First-principles data

With r2SCAN, we obtain for an O atom (bonded to 1 In, 1 Ga and 1 Zn; 3.23 Å from the defect) at interstitial H (charge -1; as H on metal; nearest metals In at 1.8 Å, Zn at 1.9 Å, Zn at 2.1 Å, Zn at 2.3 Å and In at 3.2 Å) in a-InGaZnO4 obtained at a quenching rate of 3 K ps⁻¹ (remark: not checked against measurements; a learned potential made the glass; usually not the lowest form at this charge; includes a lasting rearrangement of the glass; without the cell's charged background, about 0.2 eV higher per unit of positive charge; with the core hole its sign may differ) an O 1s binding energy shift in the initial-state approximation, relative to the O mean in the pristine film of -0.51 eV and an initial-state O 1s core-level binding energy shift relative to the same atom in the defect-free structure of 0.02 eV. With r2SCAN, we obtain for an O atom (bonded to 3 In and 1 Zn; 3.75 Å from the defect) at interstitial H (charge -1; as a hydroxyl; nearest metals In at 2.7 Å, In at 2.8 Å, In at 2.8 Å, In at 2.8 Å and In at 2.9 Å) in amorphous ternary oxide containing indium and zinc in a mole ratio of 5 to 1 (remark: not checked against measurements; a learned potential made the glass; metals trap two of the electrons, and in HSE06 such forms are almost never as stable as charge +1; includes a lasting rearrangement of the glass; without the cell's charged background, about 0.2 eV higher per unit of positive charge; with the core hole its sign may differ) an O 1s binding energy shift in the initial-state approximation, relative to the O mean in the pristine film of 0.07 eV and an initial-state O 1s core-level binding energy shift relative to the same atom in the defect-free structure of -0.04 eV. With r2SCAN, we obtain for an O atom (bonded to 3 In and 1 Zn; 3.31 Å from the defect) at interstitial H (charge +1; as a hydroxyl; nearest metals In at 2.6 Å, In at 2.7 Å, Zn at 2.9 Å, In at 3.2 Å and In at 3.3 Å) in amorphous In-Ga-Zn oxide (In:Ga:Zn = 4:2:3) (remark: not checked against measurements; a learned potential made the glass; without the cell's charged background, about 0.2 eV higher per unit of positive charge; with the core hole its sign may differ) an O 1s binding energy shift in the initial-state approximation, relative to the O mean in the pristine film of 0.11 eV and an initial-state O 1s core-level binding energy shift relative to the same atom in the defect-free structure of 0.08 eV. With r2SCAN, we obtain for an O atom (bonded to 1 In, 1 Ga and 1 Zn; 3.13 Å from the defect) at interstitial H (charge -1; as a hydroxyl; nearest metals Zn at 2.5 Å, Ga at 2.8 Å, In at 2.8 Å, In at 3.0 Å and In at 3.0 Å) in a-In–Ga–Zn–O with cation ratio In:Ga:Zn = 2:1:1 (remark: not checked against measurements; a learned potential made the glass; it may ionize in a larger cell; metals trap two of the electrons, and in HSE06 such forms are almost never as stable as charge +1; without the cell's charged background, about 0.2 eV higher per unit of positive charge; with the core hole its sign may differ) an O 1s binding energy shift in the initial-state approximation, relative to the O mean in the pristine film of -0.27 eV and an initial-state O 1s core-level binding energy shift relative to the same atom in the defect-free structure of 0.00 eV.